Computed values

CsAgO (No. 139) | r²SCAN | theoretical minimum direct band gap 1.789 eV